Simulation summary

a-SiO2 (4.1 OH/nm²), C atom (bonded to 2 N, and to Si of the surface) of intact adsorbed 1,3-dimethylimidazol-2-ylidene, adsorbed at a surface density of 0.69 × 10¹⁴ per cm²; HSE06 ΔSCF on r²SCAN+rVV10 geometries (remark: not checked against measurements; one small patch, and a learned potential made the glass; the surface is metastable, as it has a lower form; at best metastable, as a reacted form is lower); core-level C 1s binding-energy shift (relative to C bonded to 2 N in gaseous IMe): 2.10 eV
monoclinic HfO2(-111) hydroxylated to 2.3 bridged and 2.3 terminal OH groups/nm², C atom (in C6H18N3Zr; bonded to 3 H and N; one of 6 alike) of reacted Zr(NMe2)4 (split into C6H18N3Zr (on Hf and O) and C2H7N (with H from the slab, with no bond to the surface)), adsorbed at a surface density of 0.76 × 10¹⁴ per cm²; HSE06 ΔSCF on r²SCAN+rVV10 geometries (remark: not checked against measurements; other products may be lower); C 1s core-electron binding energy shift (ΔCEBE) from C attached to 3 H and one N in gaseous Zr(N(CH3)2)4: -0.09 eV